DFT results

| compound | case | functional | result |
|---|---|---|---|
| H-covered Ge(110) | reaction H* + H* → H2(g) (recombinative desorption) at two top atoms that face each other across a trough (Ge-H and Ge-H), 1.36 nm² cell | r²SCAN+rVV10 | ΔZPE‡ -0.08 eV; change in the reaction energy on including ZPE, with the products fully separated -0.14 eV |
| bare Nb(110) facet | reaction N2H4 → NHNH2* + H* (dissociative adsorption), 1.23 nm² simulation cell | r²SCAN+rVV10 | ZPE contribution to the surface reaction barrier E_a, referenced to the adsorbed reactant -0.17 eV; zero-point energy correction to the transition-state energy relative to the separated reactants -0.11 eV; ZPE correction to the adsorption energy of the unreacted adsorbed state 0.06 eV; ZPE(product) − ZPE(separated reactants) -0.06 eV |
| Ta(110) with 3.3×10¹⁴ cm⁻² F adsorbed on the terrace | etch step *TaOF + *F → TaOF2(g) (the Ta is an adatom, and takes F from the terrace), in-plane supercell area: 1.23 nm2 | r²SCAN+rVV10 | zero-point energy correction to the barrier height -0.03 eV |
| α-cristobalite SiO2(101) slab terminated by 4.9 single Si–OH groups per nm² of surface | etch step (*CH2)Si(CH3)3 + H2O(g) → *CH3 + Si(CH3)3(OH)(g) (H2O breaking the last Si-C back bond), lateral cell size: 1.63 nm² | r²SCAN+rVV10 | zero-point contribution to the activation barrier measured from the adsorbed reactant -0.05 eV; ZPE correction to the transition-state energy relative to the separated reactants 0.05 eV; zero-point energy correction to the adsorption energy prior to reaction 0.11 eV; ZPE correction to the reaction energy (separated reactants → separated products) 0.04 eV |